DFT results

According to RPA@r2SCAN, Nb in Fddd, #70 has an E − E_bcc of 137.7 meV/atom.

Measurements on CaTe (Fm-3m) find a cohesive energy of 662 kJ/mol (heats of formation). At the AFQMC level, CaTe in P6_3/mmc, #194 shows a cohesive energy of 3.955 eV atom⁻¹.

At the BEEF-vdW level, MgSnS2 in P3m1, #156 shows an effective mass of electrons of 0.37 mₑ.

At the HSE06 level, Mg2CdO3 in Cmcm, #63 (fixed Mg2ZnO3 cell) shows a calculated lowest direct band-gap energy E_dir of 5.222 eV.

According to HSE06, ScTiZn4Al2 in P4/mmm has a mean density of states in a window of roughly ±0.2 eV centred on E_F of 0.275 states/eV per atom, a degree of spin polarisation around E_F of 40.32 % and a maximum local spin moment of 1.135 μ_B.

At the HISS level, SrGeF6 in Fm-3m, #225 shows a V/N of 18.5 Å3/atom.

According to PET-OMat-S (machine-learned potential), K3Sc3Se2STe3 in Cm, #8 has a V/N of 29.1 Å3/atom.

According to r²SCAN, KICl2 in P6_3/mmc, #194 has an effective mass of electrons of 0.90 mₑ.

At the PBE0 level, BaSrZnP2 in Cmc2_1, #36 shows a bulk modulus B_0 of 46 GPa.

According to r²SCAN, CsRb2KS2 in P-4m2, #115 (uniaxial strain ε = +1.2% along [100]) has a c-axis lattice parameter of 7.772 Å, a density of 2.847 g/cm3, a ⟨d_NN⟩ of 3.345 Å, a shortest bond length from K to its first coordination sphere of 3.299 Å, a longest K–X distance (X = first-shell neighbor) of 3.338 Å and an average Poisson strain of -0.402 %.

According to PBEsol+DMFT, Mg2LaScMn4Al2 in C222, #21 has a long-time d-shell moment in the paramagnet (maximum over sites) of 1.668 μ_B, a maximum instantaneous local moment of a d shell of 2.505 μ_B and a quasiparticle mass enhancement 1/Z of 2.801.

At the PBEsol level, MnCu4In in F-43m (+2% uniaxial strain along [110]) (remark: without LO-TO splitting) shows a top zone-centre optical mode of 342 1/cm.

According to LDA, LiYS2 in I4_1/amd, #141 (+0.8% biaxial strain parallel to (001)) has a calculated lowest direct band-gap energy E_dir of 1.678 eV.

According to r²SCAN, ZnSnO3 in C2/m, #12 has a ΔH_f of -1.73 eV atom⁻¹.

According to HSE06, Ca2Zn2SiGe in P-6m2, #187 has an elastic tensor component C44 of 39.00 GPa, a polycrystalline Poisson's ratio ν (Hill average) of 0.177, a polycrystalline longitudinal sound velocity of 5.380 km/s, a transverse sound velocity v_t of the polycrystalline aggregate of 3.369 km/s and a Θ_D (elastic) of 396.1 K.

At the r²SCAN level, RbMg4P2Sb in P4/mmm, #123 shows a density of 2.831 g/cm3, a ⟨d_NN⟩ of 2.762 Å, a lattice constant a of 4.470 Å, a c-axis lattice parameter of 10.76 Å and a Sb-site bond length averaged over the 8 nearest neighbours of 2.912 Å.

According to PBEsol, CdGaAlSSe3 in P1 has an effective mass of electrons of 0.18 mₑ.

At the PBEsol level, InGa4N2As3 in R3m, #160 (at 1.5 GPa) shows a lowest zone-centre optic mode frequency (negative when imaginary) of 30.27 1/cm.

According to r²SCAN, Sc2B2AlN5 in R3m has a ΔH_f of -0.56 eV atom⁻¹.

According to PET-OMAD-S (machine-learned potential), Ti2Rh2BiAs in P-4m2, #115 has a bulk modulus B_0 of 149 GPa.

At the r²SCAN level, CdAlBiSe in R3m, #160 shows a Voigt–Reuss–Hill shear modulus of 20.93 GPa, an aggregate Young's modulus Y (VRH) of 54.66 GPa, an elastic tensor component C11 of 78.83 GPa, an elastic tensor component C12 of 31.83 GPa, an elastic tensor component C13 of 27.79 GPa and an elastic tensor component C33 of 89.34 GPa.

According to LDA, Rb2HgF5 in P4/mmm, #123 has a V/N of 18.3 Å3/atom.

At the r²SCAN level, K2BaSnI6 in R3, #146 shows a mean high-frequency relative permittivity of 3.612, a n_avg (long-wavelength limit, mean over directions) of 1.901 and a birefringence Δn (n_e − n_o) of 0.006.

According to r²SCAN, GaIn4As3Bi2 in R3m, #160 (fixed GaIn4As3Sb2 cell) has a lowest zone-centre optic mode frequency (negative when imaginary) of 19.45 1/cm.